* diamond cubic silicon [Fd-3m], Mo_Si, charge -1, spin 1/2, about D2d symmetry, nucleus: Si with 4 Si at 2.35 to 2.36 Å, 7.71 Å from the atom with the most spin, mean of 4 alike: DD-PBE0 on HSE06 geometries ∫(ρ↑ − ρ↓) dV over the atom's Voronoi cell 0.002 electrons
* 4H-silicon carbide, Va_Si–F_i pair, 4H polytype, charge 0, spin 3/2, on the hexagonal site of Si, about Cs symmetry, nucleus: Si with 4 C at 1.83 to 1.90 Å, 1.83 Å from the atom with the most spin, mean of 4 alike: HSE06 (remark: a state with opposed spins is lower; not HSE06's ground state) ∫(ρ↑ − ρ↓) dV over the atom's Voronoi cell 0.013 electrons, PAW-sphere s spin population of the atom -0.004 electrons, spin-up minus spin-down p occupation in the atom's PAW sphere -0.009 electrons, Nd↑ − Nd↓ in the atom's PAW sphere 0.013 electrons